Calculated properties

[PBEsol on HSE06 geometries] diamond cubic Si, point defect Y_i, charge 0, spin 3/2, about Td symmetry, nucleus: Si with 4 Si at 2.35 to 2.36 Å, 8.07 Å from the atom with the most spin, mean of 24 alike (remark: the ground state is unsure; probably depends on the cell's size; rough, as it's sensitive to the k-mesh; the isotropic part lacks core polarization): ²⁹Si a_iso = -5.05 MHz, A_dip(²⁹Si) (A∥ = A_iso + 2A_dip) = -0.07 MHz